Simulation summary

Q: What does r²SCAN+rVV10 give for Ti<sub>3</sub>Se<sub>4</sub>(11-20) (P6<sub>3</sub>/m)/Cs<sub>2</sub>Se<sub>3</sub>(110) (Cmc2<sub>1</sub>)?
A: The shortest distance across is 2.58 Å and the interface dipole is 1.31 eV.

Task: estimate the r2SCAN result for the crystalline CrPd/amorphous Al<sub>2</sub>O<sub>3</sub> interface, with 7 interfacial O atoms per nm² (remark: a learned potential made the glass).
Answer: work function of the parted electrode 5.318 eV and unrelaxed work of separation 2.097 J/m²

Q: What does r²SCAN+rVV10 give for Pnma GeSe(100) on R-3m TlErS2(0001)?
A: The work of separation is 0.23 J/m², the shortest distance across is 3.28 Å and the interface dipole is 0.07 eV.

Task: estimate the r²SCAN with HSE06 band edges result for a Sc<sub>5</sub>Si<sub>3</sub> contact to Si(110), with segregated P (remark: this method failed its lab check).
Answer: electron barrier 0.29 eV and hole barrier 0.83 eV